First-principles data

When CoGePtSi (space group Pmn2_1, orthorhombic) is calculated with MACE-MPA-0 (machine-learned potential) (remark: without LO-TO splitting), the highest-frequency Γ mode without LO–TO splitting is 413 cm-1.